DFT results

Sn₃BaGe [Cm]
functional: r2SCAN
bare conduction-electron plasma energy Ep: 4.27 eV
lowest of the three principal unscreened plasma energies: 2.82 eV
lowest-energy plasmon: 11.61 eV
LSPR quality factor −ε′/ε″ (λ = 633 nm): 0.24
αs (opaque sample): 36 %
daylight transmittance of a 10 nm film: 21 %